tetragonal Mo2O6W [P42/mnm], (111) surface | r²SCAN+U | surface energy 1.51 J/m2
orthorhombic OsSiZr [Pnma], (112) surface | DFT-r2SCAN | surface energy 2.27 J/m2